1. c-BN, O-H pair (O_N–Hᵢ), charge +1, spin 1/2, about C3v symmetry, nucleus: B with 4 N at 1.54 to 1.57 Å, 3.32 Å from the atom with the most spin, mean of 3 alike: HSE06 (remark: this charge is never the stable one; in a test radical the isotropic part was over 25% off the all-electron value) smallest-magnitude principal value of the ¹¹B hyperfine tensor 12.3 MHz, intermediate-magnitude principal value of the ¹¹B hyperfine tensor 13.1 MHz, ¹¹B principal hyperfine component Azz (largest in magnitude) 18.4 MHz, core-polarization correction to the ¹¹B Fermi-contact hyperfine coupling -1.02 MHz